Computed values

## TiW(111) [bcc (111)]/Sn2S3(001) stack
r²SCAN+rVV10 results
shortest distance across the interface: 2.34 Å
interface dipole potential: -1.72 eV

## Y2SiO5(11-1)/CdP2(010) interface
r²SCAN+rVV10 with HSE06 band edges results
barrier height for holes going from Y2SiO5 to CdP2: -2.81 eV
barrier height for electrons going from CdP2 to Y2SiO5: 1.63 eV

## LaGaO3/PbTiO3, strained to K0.5Ag0.5NbO3 (001)
a dielectric-dependent hybrid+SOC results
remark: this method failed a lab check: barrier for electrons
barrier height for electrons going from LaGaO3 to PbTiO3: -2.01 eV

## Pm-3m LaPd3(111) on R-3m Sr3P2O8(0001)
r²SCAN+rVV10 results
shortest distance across the interface: 2.54 Å
interface dipole potential: 1.83 eV